Compound  Method  Remark  n-type Schottky barrier height [eV]  p-type Schottky barrier height [eV]
NiAl on top of ZnO(10-10)  r2SCAN with HSE06 band edges  this method failed its lab check  -0.13  2.63